DFT results

When a P_S center (site 3 of 3) in HfTi4S3Se7 [P3m1] (11.1% P substitution) is calculated with r2SCAN+D3(BJ), the density of states within about 0.4 eV of the Fermi energy is 0.233 states/eV per atom. We ran DFT-PBEsol on the (10-10) surface of PtAu [R-3m] (6.5 Å film) and found that its density of states within about 0.2 eV of the Fermi energy is 0.980 states/eV per atom. When an O_i⁰ center in orthorhombic RuB2 (24 atoms/cell) is calculated with DFT-PBEsol, the density of states within about 0.4 eV of the Fermi energy is 0.256 states/eV per atom. When the (001) surface of CdSb4 [P21/c] (9.1 Å film) is calculated with DFT-PBE, the mean nearest-neighbour (NN) spacing is 2.864 angstrom, the z_max − z_min of the slab's atomic positions is 7.056 angstrom and the minimum atomic pair distance r_min is 2.826 angstrom. When a Si_Sb center in MgAgSb [F-43m] (1-in-8 replacement) is calculated with PET-MAD-S 1.6 (machine-learned potential), the substitutional energy is 0.84 eV. As measured, Nb (Im-3m) has a mean surface energy of 2.1 J/m² (high temperature, near melting point). When Nb(111) surface (6.6-Å-thick slab) is calculated with DFT-r2SCAN (remark: doubtful: it includes the strain energy of another functional's geometry), the surface energy is 2.58 J/m². When chalcopyrite ZnSnAs2(110) surface (6.2-Å-thick slab) is calculated with DFT-PBE (remark: doubtful: it includes the strain energy of another functional's geometry), the surface energy is 0.55 J/m². We ran DFT-PBE on ZnSnN2(11-20) surface [R3m] (3.4-Å-thick slab) and found that its VBM depth below vacuum is 5.51 eV. When In6P4SbAs [C2] is calculated with DFT-PBE, the calculated band gap is 0.00 eV. When a V_Pd⁰ center in CsKPdBr4 [Pmmm] (pure-element reservoirs, 28-atom supercell) is calculated with DFT-r2SCAN (remark: doubtful: it includes the strain energy of another functional's geometry), the energy of formation is 2.88 eV. We ran DFT-PBE on CoCu(100) surface [C2/m] (16.4-Å-thick slab) and found that its density of states within about 0.2 eV of the Fermi energy is 0.882 states/eV per atom, its near-E_F spin polarization is -60.85 % and its largest atomic spin magnetic moment is 1.713 μB. We ran HSE06@PBE on a (11-20) film of MgZnSe2 (about 8 Å thick, with O for the outermost Se) and found that its E_vac − E_CBM is 3.14 eV. We ran SevenNet-l3i5 (machine-learned potential) on SrVN2(010) surface [P21/c] (11.0-Å-thick slab) and found that its surface energy is 0.90 J/m². When InGa5P3SbAs2 [Pm] is calculated with PET-OMat-S (machine-learned potential), the cell volume per atom is 24.2 Å^3/atom. When Pd2Cu3 [R-3m] is calculated with PET-OMat-S (machine-learned potential), the lowest optical phonon frequency at Γ (imaginary shown as negative) is 59.84 cm⁻¹. We ran WC on TiWNi4(100) surface [C2/m] (7.8-Å-thick slab) and found that its vacuum work function is 4.35 eV. We ran EAM (force field) on AgCuAl [P3m1] and found that its bulk modulus K is 120 GPa. When a Pb_Si⁰ center in PbSiC2 [R3m] (-1% biaxial epitaxial strain on (0001) (ordered-phase indexing), 28-atom simulation cell) is calculated with HSE06@PBE, the calculated max. energy gap near E_F is 1.357 eV and the calculated energy gap between occupied and unoccupied states is 1.357 eV. We ran DFT-PBEsol on Ru2Al3(001) surface [I4/mmm] (21.5-Å-thick slab) (remark: doubtful) and found that its density of states within about 0.2 eV of the Fermi energy is 0.241 states/eV per atom. When CoPd(001) surface [C2/m] (13.1-Å-thick slab) is calculated with DFT-PBEsol, the net spin moment is 1.15 μB per atom. We ran DFT-PBEsol on Sb substituting for Sn in cubic BaSnO3 [Pm-3m] (1 in 7) and found that its length of lattice vector a is 4.152 angstrom, its average nearest-neighbor distance at the 6-coordinate dopant site is 2.034 angstrom and its change in average atomic volume is 1.275 %. When a Sn_Ge⁰ center in SnGe [Pmma] (32 atoms/cell) is calculated with DFT-PBE, the density of states within about 0.4 eV of the Fermi energy is 0.126 states/eV per atom. When ScAlN2(010) surface [C2/m] (7.6-Å-thick slab) is calculated with BLYP, the VBM depth below vacuum is 3.31 eV. When Hg3Bi2S2Cl8 [C2/m] is calculated with SevenNet-l3i5+D3(BJ) (machine-learned potential), the bulk modulus K is 32 GPa.